| formula | space group | functional | result |
|---|---|---|---|
| C30H16CuN6O2 | P-1, No. 2 | r²SCAN+rVV10 | effective mass of holes in a direction inclined at 15° to [101] 0.73 m₀; effective mass of holes in a direction inclined at 14° to [1−10] 6.6 m₀; effective mass of holes in a direction inclined at 16° to [110] 11 m₀ |
| iridium tribromide | C2/m, No. 12 | r²SCAN+rVV10 | m* of holes at 10° from the a-axis 1.1 m₀; hole effective mass along [010] 1.6 m₀; hole effective mass at 10° from the c* axis 2.7 m₀ |
| NaAgNpSe3 | Cmcm | r²SCAN+rVV10 | hole effective mass along the a axis 2.1 m₀; hole mass parallel to the c-axis 2.6 m₀; hole effective mass along [010] 16 m₀ |
| Zr2ON2 | P1 | r2SCAN meta-GGA | effective mass of holes in a direction inclined at 14° to [110] 1.0 m₀; effective mass of holes in a direction inclined at 8° to [011] 2.0 m₀; effective mass of holes in a direction inclined at 16° to [101] 3.9 m₀ |